Calculations on a 2-atom Au cluster on θ-TaN(0001), with a full layer of NH in the places of the next N (lowest heaped or upright form) with GGA-PBEsol (remark: an idealized termination) yield a shortest Au-Au distance within the cluster of 2.48 Å, a shortest distance to a surface N atom of 2.13 Å, a net Bader charge on the cluster of -0.23 e, a net Hirshfeld spin moment on the cluster of 0.0 μB and an adhesion energy against the free cluster frozen in this shape (positive if bound) of 1.22 eV.